DFT results

With HSE06, we obtain for SiPN3 (#4) a calculated VBM–CBM gap of 5.87 eV.
With HSE06, we obtain for KScO2 (R-3m) a calculated VBM–CBM gap of 5.36 eV.
With r²SCAN, we obtain for MgAlO5P (#14) a calculated VBM–CBM gap of 5.88 eV.
Calculations on GaBi15Gd16O48 (#146) with HSE06 yield a calculated VBM–CBM gap of 3.79 eV.
With HSE06, we obtain for FeB12S11O54 (#1) a calculated VBM–CBM gap of 3.36 eV.
Calculations on ZnNa2SiSe4 (#82) with HSE06 yield a calculated VBM–CBM gap of 3.27 eV.
With HSEsol, we obtain for Cd8Al8Sb7AsTe8 (P1) a calculated VBM–CBM gap of 1.72 eV.
With r²SCAN+U, we obtain for V2Al2O7 (#15) a calculated VBM–CBM gap of 0.95 eV.